DFT results

TaTi2O6 (P42/mnm), (001) surface, 8.9 Å film by BLYP (remark: doubtful: it includes the strain energy of another functional's geometry) -> surface energy 0.9 J/m²
monoclinic Cs2KAu3C6 (C2/m, No. 12) by DFT (PBEsol) (remark: doubtful: it relaxed to a cell whose proportions differ from the given one's by over 8%) -> mean electron mass 0.37 electron masses
Pd4AuZn5 (P4/mmm), (110) surface, 4.1 Å film by optB88-vdW (remark: doubtful: it includes the strain energy of another functional's geometry) -> surface energy 1.3 J/m²
triclinic Ba2Se3 (P-1, No. 2), (010) facet, film 14.7 angstroms in thickness by r2SCAN meta-GGA -> surface energy 0.5 J/m²